Computed values

- gas-phase dissociative ionization e⁻ + CF2=CH → CF2 + CH⁺ + 2 e⁻, parent molecule: 2,2-difluorovinyl radical: CCSD(T)//ωB97X-D3(BJ) (remark: not checked against measurements) thermodynamic energy threshold E_thr at 0 K 15.38 eV
- gas-phase dissociative electron attachment e⁻ + InMe2(tBu) → InMe(tBu)⁻ + CH3: PBE0-D3(BJ)//ωB97X-D3(BJ) (remark: not checked against measurements) thermodynamic energy threshold E_thr at 0 K 1.26 eV
- dissociative electron capture by gaseous GeBr3I to give GeBr2I + Br⁻: r²SCAN-D4//ωB97X-D3(BJ) (remark: not checked against measurements) thermodynamic energy threshold E_thr at 0 K -0.39 eV
- gas-phase dissociative electron attachment e⁻ + Se(OEt)2 → Se(OEt)⁻ + OEt: CCSD(T)//ωB97X-D3(BJ) (remark: not checked against measurements; a structure keeps a stray imaginary mode) thermodynamic energy threshold E_thr at 0 K 0.64 eV
- dissociative ionization of gaseous SbFCl into SbF + Cl⁺ + 2 e⁻ by electron impact: r²SCAN-D4//ωB97X-D3(BJ) (remark: not checked against measurements) thermodynamic energy threshold E_thr at 0 K 16.42 eV
- the gas-phase dissociative ionization e⁻ + ZnH(SH) → Zn(SH)⁺ + H + 2 e⁻: CCSD(T)//ωB97X-D3(BJ) (remark: not checked against measurements) thermodynamic energy threshold E_thr at 0 K 11.49 eV
- dissociative ionization of gaseous HfHCl3 into HfCl3 + H⁺ + 2 e⁻ by electron impact: B2GP-PLYP-D3(BJ)//ωB97X-D3(BJ) (remark: not checked against measurements) thermodynamic energy threshold E_thr at 0 K 16.77 eV
- dissociative electron capture by gaseous NH2Cl to give NHCl + H⁻: B2GP-PLYP-D3(BJ)//ωB97X-D3(BJ) (remark: not checked against measurements) thermodynamic energy threshold E_thr at 0 K 3.29 eV
- the gas-phase ion-pair formation e⁻ + GaCl2(NEtMe) → GaCl(NEtMe)⁺ + Cl⁻ + e⁻: B2GP-PLYP-D3(BJ)//ωB97X-D3(BJ) (remark: not checked against measurements) thermodynamic energy threshold E_thr at 0 K 7.73 eV
- gas-phase dipolar dissociation e⁻ + AlCl(OH2) → AlCl⁻ + H2O⁺ + e⁻: CCSD(T)//ωB97X-D3(BJ) (remark: not checked against measurements) thermodynamic energy threshold E_thr at 0 K 12.68 eV
- gas-phase dissociative electron attachment e⁻ + GeMe3(NHMe) → GeMe3⁻ + NHMe: PBE0-D3(BJ)//ωB97X-D3(BJ) (remark: not checked against measurements) thermodynamic energy threshold E_thr at 0 K 2.24 eV
- the gas-phase ion-pair formation e⁻ + CHFBr → CHBr⁺ + F⁻ + e⁻: B2GP-PLYP-D3(BJ)//ωB97X-D3(BJ) (remark: not checked against measurements) thermodynamic energy threshold E_thr at 0 K 10.34 eV
- polar dissociation of an isolated IF4 molecule to IF3⁺ and F⁻ by electron impact: ωB97M-V//ωB97X-D3(BJ) (remark: not checked against measurements) thermodynamic energy threshold E_thr at 0 K 9.58 eV
- the gas-phase dissociative electron attachment e⁻ + SnF2Cl2 → SnFCl2⁻ + F: PBE0-D3(BJ)//ωB97X-D3(BJ) (remark: not checked against measurements) thermodynamic energy threshold E_thr at 0 K 0.42 eV
- gas-phase reaction e + Cu(NH3) → NH3⁺ + Cu + 2e: r²SCAN-D4//ωB97X-D3(BJ) (remark: not checked against measurements) thermodynamic energy threshold E_thr at 0 K 10.65 eV
- gas-phase dissociative electron attachment e⁻ + AlMe2(SMe) → AlMe(SMe) + CH3⁻: r²SCAN-D4//ωB97X-D3(BJ) (remark: not checked against measurements) thermodynamic energy threshold E_thr at 0 K 3.34 eV
- BOCl⁻ formation by electron attachment to gas-phase BOCl2 with loss of a neutral chlorine atom: PBE0-D3(BJ)//ωB97X-D3(BJ) (remark: not checked against measurements) thermodynamic energy threshold E_thr at 0 K 1.05 eV
- gas-phase dissociative electron attachment e⁻ + SiI(NMe2) → Si(NMe2)⁻ + I: ωB97M-V//ωB97X-D3(BJ) (remark: not checked against measurements; a ground state's spin is unsure) thermodynamic energy threshold E_thr at 0 K 2.96 eV
- gas-phase dissociative electron attachment e⁻ + EtSH → C2H5 + SH⁻, parent molecule: ethanethiol: r²SCAN-D4//ωB97X-D3(BJ) (remark: not checked against measurements) thermodynamic energy threshold E_thr at 0 K 0.67 eV
- polar dissociation of an isolated Ta(SiH3)Cl4 molecule to Ta(SiH3)Cl3⁺ and Cl⁻ by electron impact: r²SCAN-D4//ωB97X-D3(BJ) (remark: not checked against measurements) thermodynamic energy threshold E_thr at 0 K 7.46 eV
- polar dissociation of an isolated Ti(O)H molecule to TiH⁺ and O⁻ by electron impact: B2GP-PLYP-D3(BJ)//ωB97X-D3(BJ) (remark: not checked against measurements) thermodynamic energy threshold E_thr at 0 K 12.32 eV
- dissociative ionization of gaseous BH2(OH2) into BH(OH2) + H⁺ + 2 e⁻ by electron impact: ωB97M-V//ωB97X-D3(BJ) (remark: not checked against measurements; a structure keeps a stray imaginary mode; the neutral has a lower form) thermodynamic energy threshold E_thr at 0 K 17.15 eV
- gas-phase dissociative ionization e⁻ + Si(NMe2)(OMe) → Si(OMe) + NMe2⁺ + 2 e⁻: r²SCAN-D4//ωB97X-D3(BJ) (remark: not checked against measurements; a ground state's spin is unsure; the ion is taken intact, though it has a lower isomer) thermodynamic energy threshold E_thr at 0 K 12.34 eV
- the gas-phase dissociative electron attachment e⁻ + ScFCl2 → ScCl2⁻ + F: PBE0-D3(BJ)//ωB97X-D3(BJ) (remark: not checked against measurements) thermodynamic energy threshold E_thr at 0 K 5.19 eV